Calculations on a hydrogen–aluminum defect pair (H_{i}–Al_{Hf}) in monoclinic hafnium dioxide (space group P21/c) (net magnetization 1 μB (q = -1), 0 μB (q = -2), metastable geometry for q = -2) with DD-r2SCAN (remark: one charge is never the lowest (negative U); a lower electronic state was found; depends on the cell's size; such values missed their lab check) yield a vertical optical ionization energy, electron to the conduction band, initial charge state -2 of 1.15 eV.

Calculations on zirconium at the lanthanum position in A-lanthanum(III) oxide (M_tot = 1 μ_B at q = 0, M_tot = 0 μ_B at q = -1) with HISS (remark: such values missed their lab check) yield a vertical optical ionization energy, electron to the conduction band, initial charge state -1 of 1.34 eV.